Crystal; Symmetry; System; Functional; Remark; E_rel (reference: P3m1 ordering, 25% unlike pairs) [meV/atom]
GeSiC2; P3m1; P3m1 order with 12% unlike pairs; LDA; doubtful: it includes the strain energy of another functional's geometry; 0.479
GaAlN2; P3m1; P3m1 order with 12% unlike pairs; PBEsol; -; -0.910
ordered Ga₀.₃₇₅Al₀.₆₂₅As; P3m1; P3m1 order with 12% unlike pairs; PBEsol+D3(BJ); doubtful: it includes the strain energy of another functional's geometry; -0.636
ordered Mg₀.₃₇₅Zn₀.₆₂₅O; P3m1; P3m1 order with 38% unlike pairs; PBEsol; -; -2.175
ordered In₀.₅Ga₀.₅N; P3m1; P3m1 order with 50% unlike pairs; PBEsol; -; -0.451
ordered In₀.₅Al₀.₅N; P3m1; P3m1 order with 12% unlike pairs; r2SCAN; doubtful: it includes the strain energy of another functional's geometry; 0.405
Janus PtSSe; P3m1; P3m1 order with 50% unlike pairs; LDA; doubtful: it includes the strain energy of another functional's geometry; -4.688
ordered Hg₀.₅Zn₀.₅S; P3m1; P3m1 order with 38% unlike pairs; Stillinger-Weber (force field); -; -0.258
ordered Mg₀.₅Zn₀.₅O; P3m1; P3m1 order with 12% unlike pairs; PBE; doubtful: it includes the strain energy of another functional's geometry; 2.385
HfSSe; P-3m1; P-3m1 order with 12% unlike pairs; PET-MAD-S 1.6+D3(BJ) (machine-learned potential); -; -0.348
ordered InTe₀.₅Se₀.₂₅S₀.₂₅; P3m1; P3m1 order with 0% unlike pairs; LDA; -; -1.271
ordered Hg₀.₅Zn₀.₅Se; P3m1; P3m1 order with 12% unlike pairs; Stillinger-Weber (force field); -; -0.007
ordered Cd₀.₅Zn₀.₅S; P6₃mc; P3m1 order with 50% unlike pairs; r2SCAN; -; 0.247